1. Ti2Ru4AlSi (P4/mmm): r²SCAN volume 13.6 Å³ per atom
2. Ca$_{2}$Ge (P-62m, hexagonal): r²SCAN formation energy -0.68 eV per atom
3. MnAs$_{4}$O$_{7}$ (P1, triclinic): r2SCAN+U volume 16.2 Å³ per atom
4. Mo$_{2}$O$_{5}$F$_{2}$ (P1, triclinic): r2SCAN+U+rVV10 volume 14.0 Å³ per atom
5. W$_{8}$Bi$_{15}$LaO$_{48}$ (P1, triclinic): HSE calculated band gap with spin-orbit coupling 3.12 eV
6. BiV3O9 (C2221): r²SCAN elongation of the equilibrium shape 1.82, flatness of the equilibrium shape 1.25, share of the equilibrium shape on its main form of face 73 %, mean surface energy of the equilibrium shape 0.22 J/m², formation energy of a 5 nm particle -2.234 eV per atom, sphericity of the equilibrium shape 0.78
7. AlScY (Pnma, orthorhombic), without spin polarization: r²SCAN volume 24.0 Å³ per atom
8. BaCu4Ag (Cmmm), compare: mixture: RPBE volume in RPBE 19.29 Å³ per atom, formation energy in RPBE -0.033 eV per atom
9. Al$_{2}$CuAgO$_{4}$ (C2/c, monoclinic): r2SCAN+rVV10 magnetic moment 0.00 μB per atom
10. CuZnScO3 (R3m), elements: metals: HSE energy of the cheapest swap of two unlike atoms 1.24 eV
11. GdB$_{2}$C$_{2}$ (P4/mbm, tetragonal): r²SCAN shear modulus 131 GPa, Young's modulus 316 GPa
12. Ru$_{2}$BiO$_{6}$ (0001) surface (P-31m, trigonal): r2SCAN+rVV10 ionization energy 4.28 eV